With PBEsol ΔSCF on HSE06 geometries, we obtain for an O atom (bonded to 2 Si at 1.61 to 1.62 Å with an angle of 144°; 4.7 Å from the defect's centre; 3.2 Å into the amorphous SiO2 from the interface at the Si face (0001) of 4H-SiC) at an O vacancy (charge 0; 5.4 Å into the amorphous SiO2 from the interface at the Si face (0001) of 4H-SiC) in a stack of nitrided SiO2 on the polar faces of 4H-SiC (remark: atoms' shifts narrowly missed their lab check; one small model of the interface) an O 1s binding energy shift with respect to the same atom without the defect of -0.01 eV, an initial-state contribution to the O 1s core-level shift relative to the same atom without the defect of 0.02 eV and a final-state contribution to the O 1s core-level shift relative to the same atom without the defect of -0.03 eV.